r2SCAN+rVV10 gives MgSn4Sb (space group P6/mmm) a net moment of 0.00 μB/atom.
r2SCAN predicts that Cs2GePb (space group No. 120) has a net moment of 0.00 μB/atom.
r2SCAN gives MoOs6 (space group P63/m) a net moment of 0.00 μB/atom.
r2SCAN gives AgGaTe4Tl4 (space group No. 23) a net moment of 0.00 μB/atom.
r2SCAN predicts that GaMg3N (space group No. 221) has a net moment of 0.00 μB/atom.
r2SCAN+U predicts that O6Pt2V (space group No. 87) (remark: the magnetic order is undecided) has a net moment of 0.00 μB/atom.
r2SCAN predicts that Zr3Ti2MoN (space group Fd-3m) (remark: the magnetic order is undecided) has a net moment of 0.07 μB/atom.
PBEsol gives Rh2W (space group No. 63) a net moment of 0.00 μB/atom.
r2SCAN+rVV10 predicts that HgTe (space group No. 62) has a net moment of 0.00 μB/atom.
r2SCAN gives YNbO2(SeO3)2 (space group Cmce) a net moment of 0.00 μB/atom.
r2SCAN predicts that ramsdellite TiO2 (space group Pnma) has a net moment of 0.00 μB/atom.
r2SCAN+U gives orthorhombic O2W a net moment of 0.00 μB/atom.
r2SCAN gives O3TiZr2 (space group No. 189) a net moment of 0.00 μB/atom.
r2SCAN predicts that MgAgGa (space group Pnma) has a net moment of 0.00 μB/atom.
r2SCAN gives BaGe2Rh2 (space group No. 139) a net moment of 0.00 μB/atom.
r2SCAN predicts that Na2As (space group I4/mcm) has a net moment of 0.00 μB/atom.